Ta (space group Im-3m) by PBE (remark: doubtful: it includes the strain energy of another functional's geometry) → energy relative to the P42/mnm phase -3.14 meV/atom
ZnO by PBEsol (remark: doubtful: it includes the strain energy of another functional's geometry) → energy relative to the P42/mnm phase -30.95 meV/atom